Computed values

formula & space group & system & theory & remark & energy of formation [eV] \\
\hline
ordered Si0.5Ge0.4375Sn0.0625 & No. 8 & neutral Sn_{Si} (site 5 of 8), 48-atom supercell, elemental reference states & LDA & doubtful: it includes the strain energy of another functional's geometry & -0.07 \\